Simulation summary

| formula | symmetry | theory | average volume per atom [Å^3/atom] |
|---|---|---|---|
| hafnium rhodium indium silicide HfRh4In2Si | P4/mmm | r2SCAN | 15.6 |
| manganese iron germanide MnFe3Ge4 | R3 | PBEsol | 12.3 |